DFT results

The (100) surface of PtGeS (Pca21) was studied in r2SCAN+rVV10, where its ionisation energy I at the semilocal level equals 5.83 eV and its CBM depth below vacuum (semi-local functional) equals 4.75 eV.
Within r2SCAN+rVV10, the (11-20) face of MoMg3O6 (R-3) (against: water) (remark: from the mean of two faces 0.6 eV apart; about 0.7 eV less on a face of like energy) is found to have an ionisation energy I at the semilocal level of 6.80 eV and a CBM depth below vacuum (semi-local functional) of 3.98 eV.
The (10-12) surface of CsHg(NO3)Cl2 (P63/mmc) (atoms: as cut) was studied in r2SCAN+rVV10, where its ionisation energy I at the semilocal level equals 7.26 eV and its CBM depth below vacuum (semi-local functional) equals 3.66 eV.
Within r2SCAN+rVV10, the (110) face of M-Ta3LiO8 (atoms: as cut) is found to have an ionisation energy I at the semilocal level of 10.08 eV and a CBM depth below vacuum (semi-local functional) of 6.16 eV.
The (010) surface of Ga(SH)S (Pca21) (atoms: as cut) was studied in r2SCAN+rVV10, where its ionisation energy I at the semilocal level equals 5.89 eV and its CBM depth below vacuum (semi-local functional) equals 3.07 eV.
Within r2SCAN+rVV10, the (01-12) face of SnCaF6 (R-3) (atoms: as cut) is found to have an ionisation energy I at the semilocal level of 10.88 eV and a CBM depth below vacuum (semi-local functional) of 4.28 eV.
Within r2SCAN+rVV10, the (010) face of SrBeAsO4F (Cc) (atoms: as cut) is found to have an ionisation energy I at the semilocal level of 7.28 eV and a CBM depth below vacuum (semi-local functional) of 2.05 eV.
The (010) face of Al5As3S3 (Cm) (atoms: as cut) was studied in r2SCAN+rVV10, where its ionisation energy I at the semilocal level equals 5.16 eV and its CBM depth below vacuum (semi-local functional) equals 3.16 eV.
Within r2SCAN+rVV10, the (101) surface of SrCa4O5 (C2/m) (atoms: as cut) is found to have an ionisation energy I at the semilocal level of 4.52 eV and a CBM depth below vacuum (semi-local functional) of 0.48 eV.
Within r2SCAN, the (10-1) face of two-layer pseudowollastonite (calcium metasilicate) (C2/c) (atoms: as cut, against: GaN) is found to have an ionisation energy I at the semilocal level of 8.04 eV and a CBM depth below vacuum (semi-local functional) of 2.58 eV.
Within r2SCAN+U+rVV10, the (100) face of Ni3Ca2O8 (C2/m) (atoms: as cut, against: InP) is found to have an ionisation energy I at the semilocal level of 1.54 eV, a CBM depth below vacuum (semi-local functional) of 0.40 eV, an E_CBM − E_CBM(InP) at the semi-local DFT level of 3.92 eV, a semilocal valence band offset (hole barrier) from InP of -3.83 eV and a limiting barrier height for carriers from InP without a hybrid functional of -3.83 eV.
Within r2SCAN+U+rVV10, the (11-20) surface of La2MgNiO6 (R-3) (atoms: as cut, against: InP) is found to have an ionisation energy I at the semilocal level of 7.84 eV, a CBM depth below vacuum (semi-local functional) of 6.17 eV, an E_CBM − E_CBM(InP) at the semi-local DFT level of -1.85 eV, a semilocal valence band offset (hole barrier) from InP of 2.46 eV and a limiting barrier height for carriers from InP without a hybrid functional of -1.85 eV.
The (130) face of AlCdAgTe3 (C2221) was studied in r2SCAN+rVV10, where its ionisation energy I at the semilocal level equals 5.43 eV and its CBM depth below vacuum (semi-local functional) equals 3.97 eV.
Within r2SCAN, the (010) face of beta-lithium gallate (atoms: as cut, against: ZnO) is found to have an ionisation energy I at the semilocal level of 6.60 eV and a CBM depth below vacuum (semi-local functional) of 2.63 eV.
The (110) face of sodalite-type tetracalcium trialuminate (atoms: as cut) was studied in r2SCAN (remark: a learned potential puts a cut that couldn't be used 0.45 J/m² lower), where its ionisation energy I at the semilocal level equals 7.04 eV and its CBM depth below vacuum (semi-local functional) equals 2.52 eV.
The (001) face of high-temperature barium metasilicate (atoms: as cut) was studied in r2SCAN, where its ionisation energy I at the semilocal level equals 5.33 eV and its CBM depth below vacuum (semi-local functional) equals -0.03 eV.